Within PET-OMAD-S (machine-learned potential), ordered Sc<sub>0.5</sub>Al<sub>0.5</sub>N (P-3m1) ((0001) plane strained biaxially by +1.5%, remaining dimensions unchanged) is found to have an E<sub>strained</sub> − E<sub>unstrained</sub> of 7.573 meV atom⁻¹ and an avg. in-plane stress (+ = tension) of 8.126 GPa.

As<sub>4</sub>In<sub>6</sub>PSb (P3m1) (+1.2% [0001] uniaxial strain) was studied in GFN1-xTB (tight binding), where its E<sub>strained</sub> − E<sub>unstrained</sub> equals 0.717 meV atom⁻¹ and its uniaxial stress (+ tensile, − compressive) equals 0.683 GPa.

Within PBE, rutile (titanium dioxide) ((001)-plane biaxial strain: +0.75%) is found to have an E<sub>strained</sub> − E<sub>unstrained</sub> of 0.970 meV atom⁻¹ and an avg. in-plane stress (+ = tension) of 2.445 GPa.

marcasite-type osmium diphosphide (+1.6% uniaxial deformation along [010], cell otherwise fixed) was studied in CHGNet 0.3.0+D3(BJ) (machine-learned potential), where its E<sub>strained</sub> − E<sub>unstrained</sub> equals 3.006 meV atom⁻¹ and its uniaxial stress (+ tensile, − compressive) equals 3.977 GPa.

ordered Ge<sub>0.25</sub>Si<sub>0.75</sub> (P2/m) ((100) plane strained biaxially by -2.4%, remaining dimensions unchanged) was studied in SevenNet-0 (machine-learned potential), where its E<sub>strained</sub> − E<sub>unstrained</sub> equals 16.00 meV atom⁻¹ and its avg. in-plane stress (+ = tension) equals -5.364 GPa.

Within PET-OMat-S (machine-learned potential), a sheet of WMoS2Se2 (+0.75% biaxial strain in its plane) is found to have an E<sub>strained</sub> − E<sub>unstrained</sub> of 1.475 meV atom⁻¹ and a mean in-plane 2D stress (positive = tensile) of 1.020 N/m.

Within GFN1-xTB (tight binding), GeSi<sub>2</sub> (I-4m2) ((001) plane strained biaxially by +1%, remaining dimensions unchanged) is found to have an E<sub>strained</sub> − E<sub>unstrained</sub> of 2.476 meV atom⁻¹ and an avg. in-plane stress (+ = tension) of 1.686 GPa.

Within MACE-MPA-0 (machine-learned potential), Al<sub>2</sub>NiRu (P4/mmm) ((001)-plane biaxial strain: -0.8%) is found to have an E<sub>strained</sub> − E<sub>unstrained</sub> of 1.939 meV atom⁻¹ and an avg. in-plane stress (+ = tension) of -3.021 GPa.

Within PBEsol, strontium dialuminate (SrAl<sub>4</sub>O<sub>7</sub>) (C2/c) (-2.4% [100] uniaxial strain) is found to have an E<sub>strained</sub> − E<sub>unstrained</sub> of 3.346 meV atom⁻¹ and a uniaxial stress (+ tensile, − compressive) of -3.205 GPa.

Within PET-OMat-S (machine-learned potential), ordered Ge<sub>0.75</sub>Si<sub>0.25</sub>O<sub>2</sub> (Cmmm) ((100)-plane biaxial strain: +1%) is found to have an E<sub>strained</sub> − E<sub>unstrained</sub> of 3.452 meV atom⁻¹ and an avg. in-plane stress (+ = tension) of 5.770 GPa.

Cu<sub>2</sub>Ru<sub>4</sub>Ta<sub>3</sub>Ti<sub>3</sub> (P-3m1) ((0001)-plane biaxial strain: -1.2%) was studied in r2SCAN, where its E<sub>strained</sub> − E<sub>unstrained</sub> equals 4.761 meV atom⁻¹ and its avg. in-plane stress (+ = tension) equals -4.408 GPa.

ordered Ge<sub>0.4</sub>Si<sub>0.6</sub> (Cm) ((010) plane strained biaxially by -3%, remaining dimensions unchanged) was studied in Tersoff (force field), where its E<sub>strained</sub> − E<sub>unstrained</sub> equals 27.55 meV atom⁻¹ and its avg. in-plane stress (+ = tension) equals -7.449 GPa.

Within PET-OMAD-S (machine-learned potential), Si2N2O (Cmc21) (+1.2% biaxial strain in the (010) plane) is found to have an E<sub>strained</sub> − E<sub>unstrained</sub> of 3.408 meV atom⁻¹ and an avg. in-plane stress (+ = tension) of 3.788 GPa.

ordered In<sub>0.75</sub>Ga<sub>0.25</sub>Te<sub>0.375</sub>Se<sub>0.625</sub> (Pm) ((001) plane strained biaxially by +2%, remaining dimensions unchanged) was studied in r²SCAN+D3(BJ), where its E<sub>strained</sub> − E<sub>unstrained</sub> equals 6.257 meV atom⁻¹ and its avg. in-plane stress (+ = tension) equals 1.617 GPa.

BiGe<sub>2</sub>SbTe<sub>5</sub> (R3m) (shear strain of +1.5% between the [11-20] and [0001] directions) was studied in optB88-vdW, where its E<sub>strained</sub> − E<sub>unstrained</sub> equals 0.231 meV atom⁻¹ and its tangential stress equals 0.147 GPa.

delafossite copper indium oxide (R-3m) ((11-20) plane strained biaxially by +2.25%, remaining dimensions unchanged) was studied in PBE, where its E<sub>strained</sub> − E<sub>unstrained</sub> equals 13.86 meV atom⁻¹ and its avg. in-plane stress (+ = tension) equals 6.399 GPa.

A 2D sheet of zinc indium sulfide (ZnIn<sub>2</sub>S<sub>4</sub>) (in-plane strain: +2.4%, biaxial) was studied in PET-MAD-S 1.6 (machine-learned potential), where its E<sub>strained</sub> − E<sub>unstrained</sub> equals 12.28 meV atom⁻¹ and its mean in-plane 2D stress (positive = tensile) equals 4.130 N/m.

GeSc<sub>2</sub>Te<sub>4</sub> (I-4m2) ((001)-plane biaxial strain: +0.8%) was studied in PBEsol, where its E<sub>strained</sub> − E<sub>unstrained</sub> equals 1.608 meV atom⁻¹ and its avg. in-plane stress (+ = tension) equals 1.125 GPa.

CdPbSSe (R3m) ((10-10)-plane biaxial strain: +1%) was studied in PET-OMAD-S (machine-learned potential), where its E<sub>strained</sub> − E<sub>unstrained</sub> equals 1.216 meV atom⁻¹ and its avg. in-plane stress (+ = tension) equals 0.821 GPa.

h-Al<sub>2</sub>Ti ((001) plane strained biaxially by +1.5%, remaining dimensions unchanged) was studied in EAM (force field), where its E<sub>strained</sub> − E<sub>unstrained</sub> equals 2.582 meV atom⁻¹ and its avg. in-plane stress (+ = tension) equals 1.548 GPa.

Within r2SCAN, CdMg4O5 (I-4m2) (+1.6% biaxial strain in the (001) plane, other dimensions held) is found to have an E<sub>strained</sub> − E<sub>unstrained</sub> of 4.862 meV atom⁻¹ and an avg. in-plane stress (+ = tension) of 3.904 GPa.

spinel O<sub>4</sub>Sc<sub>2</sub>Zn ((001) plane strained biaxially by +2%, remaining dimensions unchanged) was studied in PBEsol, where its E<sub>strained</sub> − E<sub>unstrained</sub> equals 10.16 meV atom⁻¹ and its avg. in-plane stress (+ = tension) equals 6.661 GPa.

ordered In<sub>0.75</sub>Ga<sub>0.25</sub>As (R3m) (+2.4% [0001] uniaxial strain) was studied in rev-vdW-DF2, where its E<sub>strained</sub> − E<sub>unstrained</sub> equals 4.135 meV atom⁻¹ and its uniaxial stress (+ tensile, − compressive) equals 2.026 GPa.

Within MACE-MPA-0+D3(BJ) (machine-learned potential), wolframite-type magnesium tungstate (P2/c) ((010)-plane biaxial strain: -1%) is found to have an E<sub>strained</sub> − E<sub>unstrained</sub> of 1.789 meV atom⁻¹ and an avg. in-plane stress (+ = tension) of -2.574 GPa.